{"compound": "cubic cesium tribromogermanate", "space_group": "No. 221", "method": "GW (G0W0 from LDA)", "computed energy band gap [eV]": 1.3}
{"compound": "W3VS8", "space_group": "No. 44", "system": "uniaxially strained by -0.5% along [100]", "method": "DFT-LDA", "computed energy band gap [eV]": 0.0}
{"compound": "Ga4SeS3", "space_group": "P3m1", "method": "r2SCAN+D3(BJ)", "computed energy band gap [eV]": 1.7}
{"compound": "Cd5SSe2Te2", "space_group": "No. 44", "method": "MS2", "computed energy band gap [eV]": 0.8}